Relaxed structures from a DFT study of these cases:
- a Si dangling bond (backed by three N) with Al in place of the Si near the interface of Si3N4 on the polar faces of Al0.25Ga0.75N
- a Si dangling bond (backed by three N) near the interface of Si3N4 on the polar faces of Al0.25Ga0.75N

They can include metastable forms and reference structures, such as a clean host or a free molecule. Learned potentials proposed many of the starting structures, and made any amorphous part.

A periodic cell (Al21Ga55H20N146Si49), relaxed in HSE06:
291
Lattice="11.4786 0 0 -0.4415 11.4701 0 -0.3003 -0.2072 23.7841" pbc="T T T"
H 7.284 10.361 0.018
N 10.192 1.212 0.476
N 0.052 6.641 0.537
N 9.187 4.425 0.665
N 6.959 2.058 0.775
N 3.82 2.711 0.835
N 0.757 3.531 0.844
N 6.084 5.067 0.824
N 10.561 9.694 0.83
N 4.304 11.086 0.773
N 8.309 7.394 0.92
N 5.245 8.057 0.909
N 2.125 8.913 0.855
N 1.631 0.422 0.97
N 3.099 5.819 0.981
N 7.462 10.456 1.005
Ga 8.739 2.526 1.238
Ga 10.145 7.868 1.333
Al 9.25 10.984 1.321
Ga 6.528 0.319 1.403
Ga 3.357 0.894 1.449
Al 0.403 1.689 1.362
Ga 10.96 4.884 1.395
Ga 7.839 5.593 1.444
Ga 1.79 7.064 1.388
Al 0.836 10.197 1.431
Ga 5.641 3.219 1.483
Ga 2.577 4.105 1.46
Al 4.766 6.281 1.458
Ga 6.988 8.655 1.54
Ga 3.903 9.341 1.505
N 8.784 2.528 3.248
N 9.226 10.949 3.237
N 0.354 1.768 3.278
N 10.965 4.857 3.31
N 10.104 7.852 3.295
N 0.859 10.085 3.338
N 6.526 0.231 3.356
N 3.49 0.965 3.393
N 5.652 3.332 3.404
N 2.575 4.064 3.411
N 7.833 5.561 3.374
N 4.824 6.348 3.385
N 1.732 7.126 3.382
N 6.947 8.63 3.449
N 3.898 9.336 3.427
Ga 1.681 0.455 3.922
Ga 10.094 1.254 3.942
Ga 7.001 2.024 3.948
Al 3.042 5.842 3.923
Ga 10.544 9.657 3.935
Ga 3.886 2.762 4.013
Ga 0.801 3.533 3.968
Ga 9.203 4.3 3.953
Al 6.091 5.08 3.982
Ga -0.035 6.619 3.997
Ga 8.331 7.357 3.978
Al 5.216 8.093 4.019
Al 2.139 8.866 4.005
Ga 7.449 10.452 3.964
Ga 4.347 11.158 4.037
N 1.692 0.469 5.895
N 10.095 1.237 5.894
N 6.988 1.967 5.911
N 3.89 2.758 5.946
N 0.773 3.552 5.923
N 9.252 4.307 5.903
N 6.108 5.054 5.866
N 2.998 5.851 5.853
N -0.033 6.567 5.946
N 8.335 7.372 5.915
N 5.193 8.14 5.898
N 2.164 8.862 5.904
N 10.533 9.66 5.885
N 7.42 10.467 5.918
N 4.37 11.14 5.987
Al 6.547 0.221 6.538
Ga 8.763 2.508 6.519
Ga 5.667 3.27 6.538
Ga 2.565 4.062 6.529
Al 10.982 4.809 6.526
Ga 7.875 5.568 6.5
Ga 4.773 6.33 6.518
Al 1.721 7.102 6.493
Ga 10.112 7.882 6.537
Ga 6.976 8.655 6.507
Al 3.895 9.374 6.526
Ga 9.208 10.925 6.543
Ga 3.451 0.969 6.571
Ga 0.384 1.746 6.559
Ga 0.83 10.154 6.551
N 6.537 0.221 8.44
N 10.991 4.795 8.421
N 7.828 5.559 8.435
N 1.726 7.1 8.383
N 3.923 9.335 8.415
N 3.422 1.004 8.53
N 0.416 1.705 8.529
N 8.757 2.507 8.458
N 5.631 3.289 8.494
N 2.61 4.013 8.487
N 4.827 6.321 8.477
N 10.105 7.916 8.477
N 6.946 8.632 8.45
N 0.845 10.195 8.523
N 9.21 10.919 8.495
Ga 9.198 4.316 9.031
Ga -0.039 6.608 9.027
Ga 8.313 7.364 9.019
Al 5.223 8.095 9.031
Ga 10.087 1.239 9.11
Ga 6.98 2.004 9.094
Al 3.897 2.762 9.104
Ga 0.842 3.52 9.133
Al 6.107 5.038 9.053
Ga 3.021 5.821 9.092
Ga 2.154 8.861 9.11
Ga 7.427 10.413 9.088
Ga 4.31 11.137 9.069
Al 1.716 0.457 9.169
Ga 10.558 9.698 9.193
N 6.128 5.002 10.945
N -0.019 6.643 10.95
N 8.342 7.382 10.927
N 5.212 8.088 10.918
N 3.902 2.766 11.002
N 9.194 4.315 10.953
N 2.965 5.844 11.037
N 7.43 10.412 11.05
N 4.265 11.048 11.007
N 1.686 0.453 11.091
N 10.067 1.296 11.052
N 7.037 1.981 11.063
N 0.819 3.498 11.127
N 2.178 8.807 11.077
N 10.556 9.755 11.211
Ga 10.967 4.867 11.525
Ga 6.465 0.168 11.595
Al 0.352 1.709 11.646
Al 8.785 2.58 11.576
Ga 5.668 3.23 11.629
Ga 7.86 5.621 11.584
Ga 4.782 6.273 11.557
Ga 10.097 7.901 11.605
Ga 6.983 8.597 11.567
Al 3.926 9.265 11.604
Ga 3.475 0.968 11.706
Al 1.668 7.072 11.675
Ga 2.604 4.06 11.779
Ga 9.13 11.028 11.757
Ga 0.942 10.117 11.865
H 0.23 1.509 13.222
H 3.709 1.121 13.287
N 6.097 0.019 13.426
N 8.941 2.944 13.382
N 10.795 5.196 13.451
N 8.076 5.765 13.498
N 5.011 6.102 13.452
N 1.388 7.149 13.546
N 9.987 7.809 13.498
N 6.977 8.274 13.454
N 4.054 8.683 13.555
N 5.572 3.137 13.731
N 2.951 4.28 13.654
N 9.02 0.001 13.805
N 1.573 9.823 13.81
H 6.543 3.39 13.944
H -0.019 4.531 13.873
Si 9.152 4.562 13.929
H 4.258 9.615 13.949
Si 8.391 7.406 14.01
Si 5.487 7.611 14.042
Si -0.218 6.834 14.113
Si 4.55 4.652 14.21
H 0.455 2.647 14.296
Si 2.38 8.338 14.313
H 9.318 10.979 14.357
Si 5.612 1.35 14.456
Si 6.956 11.19 14.49
Si 8.842 1.723 14.563
N 0.558 3.387 14.999
N 7.265 1.387 15.149
Si 2.176 3.905 15.119
Si 0.896 10.596 15.102
N 1.524 0.798 15.357
N 10.672 10.645 15.522
N 9.21 4.312 15.595
N 3.37 2.742 15.697
N 8.459 7.848 15.718
N 4.658 0.472 15.764
N 10.105 1.835 15.758
N 5.686 7.653 15.753
N 6.589 10.18 15.792
N 4.698 4.839 15.941
N -0.387 6.782 15.864
Si 10.623 3.454 16.017
N 2.803 8.037 16.005
Si -0.095 0.803 16.123
Si 3.02 1.178 16.122
H 9.047 5.1 16.206
N 1.947 5.249 16.251
Si 7.031 8.588 16.293
Si 9.806 7.575 16.747
Si 4.37 7.927 16.746
N 1.279 10.017 16.74
Si 4.538 3.345 16.825
Si 5.265 10.868 16.779
H 6.434 2.069 16.933
Si 0.493 5.745 17.001
Si 3.439 5.393 17.055
Si -0.371 10.194 17.141
Si 2.506 9.16 17.439
N 4.234 9.574 17.368
N 11.076 4.204 17.46
N 5.691 2.369 17.566
H 6.81 6.067 17.698
N -0.149 0.308 17.849
N 2.555 1.349 17.756
N 10.298 8.909 17.782
N 9.411 6.425 17.943
N 6.803 0.124 18.043
N 4.055 6.698 17.954
N 7.07 8.77 18.009
H 1.976 0.623 18.148
N 3.503 4 18.056
N 0.609 6.738 18.436
H 8.739 2.14 18.531
Si 7.936 5.991 18.645
Si 7.343 10.369 18.733
Si 2.697 2.704 18.773
Si 10.062 3.886 18.889
Si 5.821 1.293 19.016
N 9.652 2.205 18.97
N 8.356 4.417 19.156
Si 10.579 6.5 19.228
N 2.112 8.84 19.178
Si 10.356 0.676 19.264
N 8.966 10.668 19.34
Si 10.102 9.293 19.477
Si 6.511 8.117 19.572
Si 4.28 6.27 19.674
N 4.968 -0.129 19.821
N 3.936 2.201 19.841
Si 1.612 7.26 19.778
N 1.38 3.021 19.86
N 10.949 4.957 19.926
N 5.433 4.913 20.065
N 2.57 5.857 20.122
N 7.514 6.855 20.102
N 4.905 7.907 20.134
N 6.402 2.474 20.226
N 9.909 7.768 20.165
N 6.643 9.742 20.179
Si 7.134 4.022 20.276
N 2.136 0.309 20.354
N -0.031 9.885 20.427
Si 1.716 10.048 20.423
Si 1.153 4.653 20.472
Si 3.773 0.694 20.645
Si 4.881 3.358 20.585
Si 4.78 9.712 20.66
Si 1.124 1.58 20.909
H -0.387 10.698 20.942
N 10.984 0.927 20.985
Si 8.711 7.368 21.318
H 0.153 8.21 21.337
N 0.712 7.359 21.392
N 3.127 9.852 21.532
Si 7.263 10.076 21.772
N 8.38 0.265 22.018
N 7.472 4.262 21.971
N 4.379 3.584 22.201
N 0.795 4.82 22.187
N 9.583 6.035 22.21
N 8.207 8.73 22.18
H 7.565 0.832 22.27
N 4.044 0.908 22.325
N 5.527 10.124 22.265
Si 9.819 1.25 22.374
N 1.637 2.249 22.415
N 10.151 3.023 22.387
Si -0.138 6.24 22.496
Si 9.024 4.401 22.666
Si 4.038 10.802 22.804
Si 3.376 2.366 22.895
Si 0.38 3.341 22.903
Al 5.901 4.272 22.896
H 1.894 8.693 23.619
H 10.217 9.468 23.593
H 7.961 7.35 23.694
H 4.967 7.927 23.676

A periodic cell (Al21Ga55H20N146Si49, charge -1, net moment 1 μB), relaxed in HSE06:
291
Lattice="11.4786 0 0 -0.4415 11.4701 0 -0.3003 -0.2072 23.7841" pbc="T T T"
H 7.388 10.461 0.031
N 0.037 6.642 0.537
N 6.867 2.229 0.689
N 9.184 4.428 0.676
N 10.053 1.259 0.814
N 0.747 3.513 0.849
N 6.076 4.991 0.848
N 4.28 11.087 0.772
N 3.776 2.693 0.854
N 8.274 7.401 0.925
N 5.22 8.049 0.898
N 2.092 8.924 0.871
N 10.504 9.72 0.886
N 1.575 0.433 1.03
N 3.076 5.81 1.016
N 7.426 10.506 1.036
Ga 6.491 0.391 1.341
Ga 8.717 2.543 1.301
Ga 10.114 7.876 1.327
Al 0.315 1.686 1.416
Ga 10.949 4.873 1.392
Ga 7.807 5.589 1.435
Al 4.775 6.246 1.41
Ga 1.77 7.066 1.391
Al 9.207 11.027 1.444
Ga 3.308 0.888 1.459
Ga 2.533 4.092 1.462
Ga 6.955 8.681 1.519
Ga 3.884 9.336 1.504
Al 0.788 10.203 1.456
Ga 5.52 3.265 1.62
N 6.499 0.274 3.32
N 0.332 1.779 3.343
N 8.712 2.555 3.317
N 10.943 4.856 3.318
N 10.082 7.852 3.301
N 9.189 10.934 3.339
N 3.461 0.967 3.411
N 2.55 4.064 3.425
N 7.812 5.576 3.385
N 4.811 6.349 3.376
N 1.711 7.13 3.391
N 6.918 8.646 3.44
N 3.878 9.342 3.43
N 0.83 10.082 3.366
N 5.605 3.33 3.498
Ga 1.65 0.456 3.934
Al 3.03 5.844 3.905
Ga 10.054 1.272 3.954
Ga 6.967 2.032 4.007
Ga 0.778 3.541 3.99
Ga 9.175 4.321 3.972
Al 6.073 5.099 3.996
Ga -0.057 6.619 3.996
Ga 8.305 7.371 3.971
Al 5.195 8.092 4.008
Al 2.118 8.869 4.011
Ga 10.519 9.647 3.965
Ga 7.403 10.464 3.972
Ga 4.33 11.168 4.026
Ga 3.831 2.756 4.055
N 1.675 0.467 5.916
N 10.072 1.246 5.919
N 0.756 3.561 5.948
N 9.235 4.319 5.927
N 6.092 5.062 5.883
N 2.985 5.852 5.852
N 8.316 7.382 5.917
N 5.177 8.142 5.895
N 2.15 8.864 5.913
N 10.518 9.658 5.914
N 7.386 10.474 5.931
N 6.962 1.967 5.956
N 3.862 2.758 5.982
N -0.05 6.57 5.953
N 4.356 11.143 5.986
Ga 8.746 2.517 6.533
Ga 2.544 4.072 6.543
Al 10.966 4.816 6.539
Ga 7.858 5.58 6.507
Ga 4.754 6.336 6.52
Al 1.708 7.102 6.49
Ga 10.094 7.881 6.544
Ga 6.957 8.659 6.507
Al 3.882 9.376 6.523
Ga 9.186 10.93 6.542
Al 6.523 0.221 6.561
Ga 3.431 0.964 6.584
Ga 0.365 1.748 6.565
Ga 5.643 3.279 6.552
Ga 0.814 10.153 6.562
N 10.981 4.797 8.434
N 7.816 5.563 8.443
N 1.716 7.098 8.383
N 3.915 9.335 8.415
N 6.522 0.219 8.458
N 3.413 1.001 8.544
N 0.407 1.705 8.54
N 8.745 2.511 8.473
N 5.618 3.293 8.508
N 2.599 4.016 8.501
N 4.816 6.324 8.482
N 10.094 7.913 8.486
N 6.936 8.632 8.454
N 0.836 10.193 8.534
N 9.197 10.918 8.499
Ga 9.188 4.321 9.035
Ga -0.047 6.609 9.031
Ga 8.303 7.365 9.024
Al 5.215 8.096 9.032
Ga 10.077 1.238 9.111
Ga 6.968 2.005 9.099
Al 3.886 2.762 9.111
Ga 0.832 3.519 9.14
Al 6.097 5.041 9.057
Ga 3.013 5.822 9.096
Ga 2.148 8.858 9.109
Ga 7.417 10.412 9.093
Ga 4.298 11.134 9.081
Al 1.706 0.456 9.177
Ga 10.547 9.697 9.194
N 6.126 5 10.949
N 8.341 7.38 10.931
N 5.212 8.087 10.918
N 3.898 2.763 11.008
N 9.191 4.317 10.956
N 2.964 5.843 11.04
N -0.019 6.641 10.953
N 4.26 11.043 11.017
N 1.681 0.45 11.097
N 10.062 1.294 11.053
N 7.032 1.979 11.064
N 0.817 3.496 11.135
N 2.18 8.8 11.072
N 7.428 10.409 11.052
N 10.554 9.753 11.213
Ga 10.965 4.864 11.528
Ga 6.463 0.165 11.597
Al 0.346 1.707 11.648
Al 8.781 2.58 11.569
Ga 5.665 3.227 11.631
Ga 7.858 5.619 11.59
Ga 4.782 6.274 11.557
Ga 10.097 7.898 11.608
Ga 6.983 8.595 11.57
Al 3.925 9.261 11.61
Ga 3.47 0.964 11.715
Al 1.668 7.069 11.675
Ga 2.605 4.058 11.784
Ga 9.128 11.025 11.76
Ga 0.946 10.109 11.861
H 0.22 1.509 13.223
H 3.703 1.116 13.29
N 6.109 0.017 13.428
N 8.936 2.943 13.37
N 5.027 6.101 13.447
N 10.801 5.187 13.452
N 8.084 5.76 13.503
N 1.397 7.138 13.546
N 9.997 7.799 13.497
N 6.992 8.271 13.453
N 4.073 8.672 13.553
N 5.591 3.132 13.726
N 2.969 4.282 13.651
N 9.03 -0.009 13.792
N 1.615 9.808 13.783
H 6.563 3.386 13.929
H -0.01 4.523 13.872
Si 9.158 4.555 13.93
H 4.267 9.604 13.95
Si 8.403 7.401 14.014
Si 5.503 7.606 14.044
Si -0.208 6.825 14.115
Si 4.57 4.65 14.206
H 0.484 2.652 14.285
Si 2.401 8.32 14.31
H 9.338 10.973 14.337
Si 5.636 1.348 14.462
Si 8.859 1.717 14.544
Si 6.971 11.181 14.489
N 0.587 3.386 14.995
N 7.289 1.38 15.145
Si 2.204 3.905 15.121
Si 0.941 10.586 15.072
N 1.57 0.789 15.322
N 10.711 10.629 15.451
N 9.222 4.294 15.594
N 10.141 1.827 15.703
N 3.406 2.744 15.686
N 8.472 7.837 15.718
N 4.683 0.471 15.761
N 5.702 7.65 15.751
N 6.607 10.173 15.79
N 4.728 4.844 15.928
N -0.373 6.769 15.861
Si 10.646 3.443 16.01
N 2.825 8.02 15.999
Si -0.061 0.789 16.055
Si 3.05 1.181 16.112
H 9.064 5.081 16.208
N 1.974 5.246 16.252
Si 7.047 8.582 16.299
Si 9.82 7.559 16.748
N 1.299 10.001 16.708
Si 4.58 3.35 16.815
Si 4.389 7.921 16.75
Si 5.283 10.864 16.783
H 6.471 2.061 16.937
Si 0.514 5.738 17.001
Si 3.47 5.393 17.051
Si -0.359 10.182 17.086
N -0.382 4.209 17.444
Si 2.517 9.15 17.43
N 4.244 9.571 17.355
N 5.728 2.374 17.562
N 2.59 1.359 17.744
H 6.829 6.054 17.701
N -0.123 0.304 17.754
N 10.32 8.903 17.754
N 9.423 6.413 17.946
N 6.806 0.119 18.041
N 3.55 4.003 18.04
N 4.082 6.695 17.955
N 7.078 8.764 18.008
H 2.017 0.633 18.146
H 8.715 2.173 18.373
N 0.624 6.731 18.433
Si 7.946 5.981 18.658
Si 7.36 10.369 18.73
N 9.63 2.212 18.809
Si 2.763 2.712 18.767
Si 10.066 3.886 18.866
Si 5.827 1.298 19.025
Si 10.373 0.709 19.138
N 8.373 4.42 19.185
Si 10.595 6.492 19.235
N 2.127 8.832 19.163
N 8.991 10.682 19.262
Si 10.119 9.303 19.455
Si 6.532 8.114 19.578
Si 4.316 6.246 19.684
N 4.996 -0.147 19.83
N 4.003 2.193 19.834
N 1.458 3.049 19.835
Si 1.632 7.252 19.774
N 10.972 4.938 19.913
N 5.453 4.884 20.047
N 2.594 5.856 20.123
N 7.527 6.848 20.106
N 4.926 7.899 20.129
N 6.446 2.441 20.244
N 9.917 7.776 20.155
N 6.675 9.735 20.184
N 2.18 0.304 20.314
Si 7.164 4 20.315
N -0.017 9.897 20.403
Si 1.729 10.046 20.405
Si 1.18 4.649 20.476
Si 3.803 0.684 20.644
Si 4.928 3.351 20.641
N 11.032 1.002 20.735
Si 4.795 9.693 20.663
Si 1.155 1.592 20.828
H -0.361 10.759 20.846
Si 8.727 7.351 21.323
H 0.154 8.189 21.331
N 0.714 7.339 21.381
N 3.128 9.816 21.524
Si 7.283 10.055 21.79
H 7.687 0.879 21.85
N 8.447 0.211 22.001
N 7.514 4.126 22.008
N 0.804 4.793 22.192
N 9.591 5.998 22.193
N 8.212 8.698 22.198
N 4.032 0.863 22.332
Si 10 1.103 22.326
N 4.492 3.479 22.271
N 5.528 10.097 22.269
N 1.658 2.23 22.373
N 10.189 2.956 22.404
Si -0.136 6.211 22.491
Si 9.059 4.334 22.665
Si 4.028 10.762 22.798
Si 3.38 2.334 22.898
Si 0.385 3.289 22.898
Al 6.129 3.649 23.142
H 1.852 8.709 23.635
H 10.146 9.551 23.648
H 7.928 7.349 23.696
H 4.947 7.921 23.664
